First-principles data

Ti4Fe2O (space group Fd-3m) by DFT-r2SCAN → maximum on-site magnetic moment 2.00 Bohr magnetons, saturation magnetisation μ_0M_s 0.18 T, abs((N_↑ − N_↓)/(N_↑ + N_↓)) at E_F 6 %, energy by which FM order is favored over the best competing order 30.3 meV per magnetic atom
Hf8CoSi3 (space group P422) by DFT-r2SCAN → maximum on-site magnetic moment 1.20 Bohr magnetons, saturation magnetisation μ_0M_s 0.00 T, abs((N_↑ − N_↓)/(N_↑ + N_↓)) at E_F 0.00 %, energy by which FM order is favored over the best competing order -44 meV per magnetic atom
Co3Ni (space group Pmma) by DFT-r2SCAN → maximum on-site magnetic moment 1.94 Bohr magnetons, saturation magnetisation μ_0M_s 1.66 T, abs((N_↑ − N_↓)/(N_↑ + N_↓)) at E_F 57 %, energy by which FM order is favored over the best competing order 112 meV per magnetic atom
V3Cr (space group R-3m) by DFT-r2SCAN → maximum on-site magnetic moment 1.71 Bohr magnetons, saturation magnetisation μ_0M_s 0.00 T, abs((N_↑ − N_↓)/(N_↑ + N_↓)) at E_F 0.00 %
Ti6ZnAl (space group Fm-3m) by DFT-r2SCAN → maximum on-site magnetic moment 0.58 Bohr magnetons, saturation magnetisation μ_0M_s 0.00 T, abs((N_↑ − N_↓)/(N_↑ + N_↓)) at E_F 0.00 %, energy by which FM order is favored over the best competing order -12 meV per magnetic atom
RaLaFe2O5 (space group P4/mmm) by r²SCAN+U → maximum on-site magnetic moment 3.66 Bohr magnetons, saturation magnetisation μ_0M_s 0.00 T, abs((N_↑ − N_↓)/(N_↑ + N_↓)) at E_F 0.00 %, energy by which FM order is favored over the best competing order -108 meV per magnetic atom
Sc3AlO2 (space group P63/mmc) by DFT-r2SCAN (remark: the magnetic order is undecided) → maximum on-site magnetic moment 0.12 Bohr magnetons, saturation magnetisation μ_0M_s 0.07 T, abs((N_↑ − N_↓)/(N_↑ + N_↓)) at E_F 6 %, energy by which FM order is favored over the best competing order 0.0 meV per magnetic atom
Al5MoO9 (space group P-3) by DFT-r2SCAN → maximum on-site magnetic moment 0.94 Bohr magnetons, saturation magnetisation μ_0M_s 0.00 T, energy by which FM order is favored over the best competing order -67 meV per magnetic atom
HfRe3CoIr3 (space group P-6m2) by DFT-r2SCAN → maximum on-site magnetic moment 1.62 Bohr magnetons, saturation magnetisation μ_0M_s 0.00 T, abs((N_↑ − N_↓)/(N_↑ + N_↓)) at E_F 0.00 %, energy by which FM order is favored over the best competing order -23 meV per magnetic atom
Sc6Ni3Bi4 (space group P-4m2) by r²SCAN+rVV10 (remark: the magnetic order is undecided) → maximum on-site magnetic moment 0.44 Bohr magnetons, saturation magnetisation μ_0M_s 0.06 T, abs((N_↑ − N_↓)/(N_↑ + N_↓)) at E_F 22 %, energy by which FM order is favored over the best competing order 0.0 meV per magnetic atom
Ta3Re2CoSi3 (space group P-62m) by DFT-r2SCAN (remark: the magnetic order is undecided) → maximum on-site magnetic moment 1.08 Bohr magnetons, saturation magnetisation μ_0M_s 0.00 T, abs((N_↑ − N_↓)/(N_↑ + N_↓)) at E_F 0.00 %, energy by which FM order is favored over the best competing order -3.8 meV per magnetic atom
Mo2Ni3P (space group P6_3/mmc) by DFT-r2SCAN (remark: the magnetic order is undecided) → maximum on-site magnetic moment 0.39 Bohr magnetons, saturation magnetisation μ_0M_s 0.20 T, abs((N_↑ − N_↓)/(N_↑ + N_↓)) at E_F 35 %, energy by which FM order is favored over the best competing order 1 meV per magnetic atom
Fe6P2H (space group Fm-3m) by DFT-r2SCAN → maximum on-site magnetic moment 2.59 Bohr magnetons, saturation magnetisation μ_0M_s 2.04 T, abs((N_↑ − N_↓)/(N_↑ + N_↓)) at E_F 39 %, energy by which FM order is favored over the best competing order 64 meV per magnetic atom
HfTi2In (space group P4/mmm) by DFT-r2SCAN → maximum on-site magnetic moment 0.87 Bohr magnetons, saturation magnetisation μ_0M_s 0.00 T, abs((N_↑ − N_↓)/(N_↑ + N_↓)) at E_F 0.00 %, energy by which FM order is favored over the best competing order -54 meV per magnetic atom
Ti6Sn2O (space group P-3m1) by DFT-r2SCAN (remark: the magnetic order is undecided) → maximum on-site magnetic moment 0.22 Bohr magnetons, saturation magnetisation μ_0M_s 0.00 T, abs((N_↑ − N_↓)/(N_↑ + N_↓)) at E_F 0.00 %, energy by which FM order is favored over the best competing order -2 meV per magnetic atom
Mn2FeCoNi2 (space group P4mm) by DFT-r2SCAN → maximum on-site magnetic moment 3.75 Bohr magnetons, saturation magnetisation μ_0M_s 2.28 T, abs((N_↑ − N_↓)/(N_↑ + N_↓)) at E_F 44 %, energy by which FM order is favored over the best competing order 32 meV per magnetic atom